crystal; space group; functional; result
SrLa2SnN4; Cmcm; r2SCAN; formation energy -0.9 eV atom⁻¹
CaOHBr; P6₃mc, hexagonal; r2SCAN shifted to the HSE06 gap; "refractive index in the long-wavelength limit 1.75; electronic dielectric constant 3.08; refractive index at 589 nm 1.78; zero-frequency electronic birefringence Δn(0) 0.017; 589 nm birefringence 0.016; Abbe's number 41"
GaIr₂Li₄Si; P-4m2, tetragonal; r2SCAN; "3p orbital population per Si atom (occupied states) 3.1; occupied Si 3p band center relative to the Fermi level -4.02 eV"
Zr₄AsSe₅; C2/m, monoclinic; r2SCAN; second-order elastic constant C46 -9.5 GPa
Zr5RhZn4; P4/mmm; r2SCAN; "reflectivity for light of wavelength 450 nm 52 %; reflectivity for light of wavelength 550 nm 57 %; reflectivity for light of wavelength 633 nm 57 %; reflectivity for light of wavelength 650 nm 57 %"
lanarkite (Pb₂O₅S); -; r2SCAN; "6s orbital population per Pb atom (occupied states) 1.8; occupied Pb 6s band centre relative to the VBM -5.15 eV; 6p orbital population per Pb atom (occupied states) 0.9; occupied Pb 6p band centre relative to the VBM -2.95 eV; 3p orbital population per S atom (occupied states) 1.2; occupied S 3p band centre relative to the VBM -6.55 eV"
InCuAg₂F₆; P2₁/c, monoclinic; r2SCAN; "maximum ρλ over the transport axes 117 ×10⁻¹⁶ Ω m²; transport spin polarization Pt 70 %"
CuPd₅Fe₂; I4/mmm, tetragonal; r2SCAN; "3d orbital population per Fe atom (occupied states) 6.3; occupied Fe 3d band center relative to the Fermi level -3.99 eV; 4d orbital population per Pd atom (occupied states) 9.4; occupied Pd 4d band center relative to the Fermi level -2.92 eV; 3d orbital population per Cu atom (occupied states) 9.8; occupied Cu 3d band center relative to the Fermi level -2.28 eV"
Co₄ZrHf₂Si₄; Immm, orthorhombic; r2SCAN; "magnitude of CQ(Zr) 12.5 MHz; highest NQR transition frequency for Zr 3.76 MHz; Co-site Vzz -4.16 ×10²¹ V/m²; Co quadrupolar asymmetry parameter ηQ 0.44; magnitude of CQ(Co) 42.2 MHz; highest NQR transition frequency for Co 8.87 MHz"
BaCaRu2Ge2; P4mm; r2SCAN; "real part ε1 of the complex permittivity for 633 nm light 6.1; imaginary part of the relative permittivity at 633 nm 14"
Al(NO3)3·6H2O; C2/c; r2SCAN+rVV10; "me* at 9° from c 5.8 m₀; electron m* (∥ b) 16 m₀; electron effective mass at 9° from the normal to the bc plane 35 m₀"
Al₄Rh₅Mn; P4/mmm, tetragonal; r2SCAN; bulk modulus B0 205 GPa
Ti₂ZnPbO₆; C2/c, monoclinic; r2SCAN+SOC; "spin splitting of the valence band 0.00 meV; valence-band spin-splitting constant 0.00 eV Å; SOC-induced conduction-band spin splitting 0.00 meV; conduction-band spin-splitting coefficient α 0.00 eV Å"
Be₄PtLi; F-43m, cubic; r2SCAN; "Im ε_inter at ħω = 0.5 eV 28; Im ε_inter at ħω = 0.75 eV 28; Im ε_inter at ħω = 1 eV 7.6; Im ε_inter at ħω = 1.25 eV 6.5; Im ε_inter at ħω = 1.5 eV 7.2; Im ε_inter at ħω = 2 eV 7.1"
Zr3Rh2Si3; Cmcm; r2SCAN; "Im ε_inter at ħω = 3 eV 15; Im ε_inter at ħω = 5 eV 10"
Sn₃PtBa₂; Pmm2, orthorhombic; r2SCAN; "real part ε1 of the complex permittivity for 633 nm light 1.4; imaginary part of the relative permittivity at 633 nm 13"
Ba6Tl5; Immm; r2SCAN; "Ba 5d contribution to N(EF) in states per eV per Ba atom 0.36; Tl 6s contribution to N(EF) in states per eV per Tl atom 0.018; Tl 6p contribution to N(EF) in states per eV per Tl atom 0.41"
Sn₂Au₃Ag₄; C2/m, monoclinic; r2SCAN; "CIELAB lightness L* 90; color coordinate a* 0.00; colour coordinate b* 5; C* 5"
Ag₃Br₅; P-1, triclinic; r2SCAN+rVV10; "closest Ag–Br contact distance 2.52 Å; shortest Br–Br distance 2.58 Å"
C₁₂H₂₀N₂O₂; P-1, triclinic; HSE06; "theoretical direct gap Eg^dir 3.02 eV; theoretical band gap in the presence of spin-orbit coupling 2.99 eV"
PtNi₃; Imm2, orthorhombic; r2SCAN; "average QTAIM atomic volume of Ni 10.6 Å³; average QTAIM atomic volume of Pt 16.2 Å³"
AgYSrSe₃; Pnma, orthorhombic; r2SCAN+rVV10; "hull distance 9 meV/atom; E_coh per atom 4.68 eV atom⁻¹; crystal density 5.70 g/cm³"
PuHgInSb; Pmmm; r2SCAN+rVV10; "closest Hg–In contact distance 3.16 Å; closest Pu–Sb contact distance 3.16 Å"
Rh2AsO6; Pnnm; r2SCAN; V/N 10 Å³/atom
Pt₂YCa; P4/mmm, tetragonal; r2SCAN; "volume-specific absorption cross-section σ_abs/V of a small sphere in H₂O (400–700 nm) 30 μm²/μm³; volume-specific absorption cross-section σ_abs/V of a small sphere in H₂O (700–1350 nm) 6.1 μm²/μm³"
Al₇Pt₄Mg₃; C2/m, monoclinic; r2SCAN; "real part ε1 of the complex permittivity for 633 nm light -15; imaginary part of the relative permittivity at 633 nm 21"
Ir₂CdO₆; P-31m, trigonal; HSE06; "magnitude of the largest Ir magnetic moment within atomic spheres 0.81 μB; magnitude of the largest O magnetic moment within atomic spheres 0.26 μB"
AlPdSc₂; P4/mmm, tetragonal; r2SCAN; "3d orbital population per Sc atom (occupied states) 1.8; occupied Sc 3d band center relative to the Fermi level -2.11 eV; 4d orbital population per Pd atom (occupied states) 9.3; occupied Pd 4d band center relative to the Fermi level -3.72 eV; 3p orbital population per Al atom (occupied states) 2.5; occupied Al 3p band center relative to the Fermi level -2.56 eV"
CoTiSi; P-62m, hexagonal; r2SCAN; "closest Co–Si contact distance 2.33 Å; closest Ti–Si contact distance 2.56 Å"
K2NaBAs2; C2/m; r2SCAN+rVV10; electron effective mass m* 1.00 m₀
Cs2PaNp2S6; C2/m; HSE06; theoretical band gap 1.9 eV
Ga₅Ru₂Sr; Immm, orthorhombic; r2SCAN; "Im ε_inter at ħω = 0.5 eV 66; Im ε_inter at ħω = 0.75 eV 46; Im ε_inter at ħω = 1 eV 38; Im ε_inter at ħω = 1.25 eV 27; Im ε_inter at ħω = 1.5 eV 21; Im ε_inter at ħω = 2 eV 15"